First-principles data

* YSc3In3N7 in R3m: DFT-PBEsol E_form -1.07 eV atom⁻¹
* ordered SnGe0.5Si1.5N4 in #6: SevenNet-0 (machine-learned potential) cell volume per atom 12.8 Å3/atom